First-principles data

Task: estimate the DFT (PBEsol) result for In2NP (P3m1, trigonal) (on the lattice of In2NAs).
Answer: density of states N(E) averaged over approximately EF ± 0.2 eV 0.149 states/eV per atom

Q: What does PET-OMat-S (machine-learned potential) give for YAlO3 (R-3c, rhombohedral) (-3.6% uniaxial strain along [0001])?
A: The lowest zone-centre optic mode frequency (negative when imaginary) is 89.59 cm^-1.

Task: estimate the DFT (PBE) result for Mg6BSi2 (P-62m, hexagonal).
Answer: bulk modulus B0 62 GPa

Q: What does SevenNet-0 (machine-learned potential) give for Cd2BiBr (P3m1)?
A: The lowest zone-centre optic mode frequency (negative when imaginary) is 33.23 cm^-1.